DFT results

B2GP-PLYP-D3(BJ)//ωB97X-D3(BJ) gives gaseous AlBr3(OMe2) (name: tribromo(dimethyl ether)aluminium) (remark: not checked against measurements) an ionization energy without geometry relaxation of 9.84 eV, an adiabatic ionisation potential (AIP) of 9.29 eV, an EA (adiabatic, anion made up of loosely associated fragments) of 0.30 eV and a VDE of the anion (dissociated into weakly bound fragments) of 2.79 eV. r²SCAN-D4//ωB97X-D3(BJ) gives gaseous SnHCl2 (name: dichlorohydridotin) (remark: not checked against measurements) an ionization energy without geometry relaxation of 9.18 eV, an adiabatic ionisation potential (AIP) of 8.33 eV, an E(neutral) − E(anion) with both at the neutral equilibrium geometry of 2.40 eV, an electron affinity E(optimized neutral) − E(optimized anion) of 3.14 eV and a vertical detachment energy (VDE) of the anion of 3.50 eV. ωB97M-V//ωB97X-D3(BJ) gives gaseous SiMe3(NHMe) (name: trimethyl(methylamino)silane) (remark: not checked against measurements) an ionization energy without geometry relaxation of 8.55 eV and an adiabatic ionisation potential (AIP) of 8.02 eV. B2GP-PLYP-D3(BJ)//ωB97X-D3(BJ) predicts that gaseous AlMe2(OSiH3) (name: dimethyl(siloxo)aluminium) (remark: not checked against measurements) has an ionization energy without geometry relaxation of 9.90 eV, an adiabatic ionisation potential (AIP) of 9.11 eV, an electron affinity E(optimized neutral) − E(optimized anion) of 0.07 eV and a vertical detachment energy (VDE) of the anion of 0.97 eV. PBE0-D3(BJ)//ωB97X-D3(BJ) predicts that gaseous W(CO)2(NO) (name: dicarbonyl(nitrosyl)tungsten) (remark: not checked against measurements) has an ionization energy without geometry relaxation of 7.37 eV, an adiabatic ionisation potential (AIP) of 6.98 eV and an E(neutral) − E(anion) with both at the neutral equilibrium geometry of 1.79 eV. PBE0-D3(BJ)//ωB97X-D3(BJ) predicts that gaseous Si(vinyl)Cl (name: chloro(vinyl)silicon) (remark: not checked against measurements) has an ionization energy without geometry relaxation of 8.80 eV, an adiabatic ionisation potential (AIP) of 8.35 eV, an E(neutral) − E(anion) with both at the neutral equilibrium geometry of 0.97 eV, an electron affinity E(optimized neutral) − E(optimized anion) of 1.25 eV and a vertical detachment energy (VDE) of the anion of 1.41 eV. ωB97M-V//ωB97X-D3(BJ) predicts that gaseous AlMe(CF3) (name: methyl(trifluoromethyl)aluminium) (remark: not checked against measurements) has an ionization energy without geometry relaxation of 7.99 eV, an adiabatic ionisation potential (AIP) for forming the rearranged cation of 5.71 eV, an E(neutral) − E(anion) with both at the neutral equilibrium geometry of 1.35 eV, an electron affinity E(optimized neutral) − E(optimized anion) of 1.78 eV and a vertical detachment energy (VDE) of the anion of 2.08 eV. PBE0-D3(BJ)//ωB97X-D3(BJ) predicts that gaseous Ga(acac)2 (name: bis(acetylacetonato)gallium) (remark: not checked against measurements) has an ionization energy without geometry relaxation of 4.97 eV, an adiabatic ionisation potential (AIP) of 4.58 eV, an E(neutral) − E(anion) with both at the neutral equilibrium geometry of 0.70 eV, an adiabatic electron affinity (anion optimises to a rearranged structure) of 1.68 eV and a VDE of the rearranged anion of 3.52 eV. CCSD(T)//ωB97X-D3(BJ) predicts that gaseous SeEtCl (name: chloro(ethyl)selenium) (remark: not checked against measurements) has an ionization energy without geometry relaxation of 8.78 eV, an adiabatic ionisation potential (AIP) of 8.70 eV, an E(neutral) − E(anion) with both at the neutral equilibrium geometry of 0.04 eV and an electron affinity E(optimized neutral) − E(optimized anion) of 1.42 eV. PBE0-D3(BJ)//ωB97X-D3(BJ) predicts that gaseous Zn(SH)2 (name: bis(sulfanyl)zinc) (remark: not checked against measurements) has an ionization energy without geometry relaxation of 9.51 eV, an adiabatic ionisation potential (AIP) of 9.35 eV, an electron affinity E(optimized neutral) − E(optimized anion) of 0.70 eV and a vertical detachment energy (VDE) of the anion of 1.78 eV. PBE0-D3(BJ)//ωB97X-D3(BJ) predicts that gaseous Al(C5Me5)Me2 (name: dimethyl(pentamethylcyclopentadienyl)aluminium) (remark: not checked against measurements) has an ionization energy without geometry relaxation of 7.07 eV and an adiabatic ionisation potential (AIP) of 6.82 eV. r²SCAN-D4//ωB97X-D3(BJ) gives gaseous In(NHMe) (name: (methylamido)indium) (remark: not checked against measurements) an ionization energy without geometry relaxation of 7.77 eV and an adiabatic ionisation potential (AIP) of 7.17 eV. r²SCAN-D4//ωB97X-D3(BJ) predicts that gaseous HfH2F (name: fluorodihydridohafnium) (remark: not checked against measurements; a structure keeps a stray imaginary mode) has an ionization energy without geometry relaxation of 8.15 eV, an adiabatic ionisation potential (AIP) of 7.51 eV, an E(neutral) − E(anion) with both at the neutral equilibrium geometry of 0.52 eV and an electron affinity E(optimized neutral) − E(optimized anion) of 0.61 eV. PBE0-D3(BJ)//ωB97X-D3(BJ) predicts that gaseous WOCl4(NCMe) (name: (acetonitrile)tetrachlorooxotungsten) (remark: not checked against measurements) has an ionization energy without geometry relaxation of 10.00 eV, an adiabatic ionisation potential (AIP) of 9.39 eV, an E(neutral) − E(anion) with both at the neutral equilibrium geometry of 2.71 eV, an EA (adiabatic, anion made up of loosely associated fragments) of 3.35 eV and a VDE of the anion (dissociated into weakly bound fragments) of 4.19 eV. PBE0-D3(BJ)//ωB97X-D3(BJ) gives gaseous ScF3 (name: scandium trifluoride) (remark: not checked against measurements) an ionization energy without geometry relaxation of 13.61 eV, an E(neutral) − E(anion) with both at the neutral equilibrium geometry of 0.88 eV, an electron affinity E(optimized neutral) − E(optimized anion) of 1.05 eV and a vertical detachment energy (VDE) of the anion of 1.34 eV. r²SCAN-D4//ωB97X-D3(BJ) gives gaseous La(SiH3)3 (name: tris(silyl)lanthanum) (remark: not checked against measurements) an ionization energy without geometry relaxation of 7.72 eV, an adiabatic ionisation potential (AIP) for forming the rearranged cation of 5.71 eV, an E(neutral) − E(anion) with both at the neutral equilibrium geometry of 1.53 eV, an electron affinity E(optimized neutral) − E(optimized anion) of 1.75 eV and a vertical detachment energy (VDE) of the anion of 1.78 eV.